In2TlAl2Sb5 in No. 44 by DFT-HSE06 → computed electronic band gap 0.45 eV
Li2BF5 in No. 141 by DSH → computed electronic band gap 14.74 eV
Mg5S4Te in No. 119, under biaxial strain of +2.25% in the (001) plane by HISS → computed electronic band gap 3.12 eV
TiSn2S6 in P-31m by PBEsol+DMFT → computed electronic band gap 0.42 eV
Te2O3F2 in No. 2, under biaxial strain of +2% in the (001) plane by RS-DDH → computed electronic band gap 5.53 eV
BaSr2Pb3S6 in No. 12, with the lattice vectors of BaCa2Pb3S6 by DFT (LDA) → computed electronic band gap 1.55 eV
In3GaSe3S in Cm, +1.5% uniaxial strain along [001] by r2SCAN+D3(BJ) → computed electronic band gap 0.91 eV
YInCO in No. 186 by TPSSh → computed electronic band gap 1.64 eV
ScInN2 in No. 166, at 5 GPa by DFT-HSE06 → computed electronic band gap 3.08 eV
ZrMn3CoCu in No. 160 by PBEsol+DMFT → computed electronic band gap 0.00 eV
1T-HfS2 in P-3m1 by r2SCAN+D3(BJ) → computed electronic band gap 1.36 eV; vs experimental value: band gap 1.96 eV (indirect)
CuInSn in No. 129 by DFT-HSE06 → computed electronic band gap 0.00 eV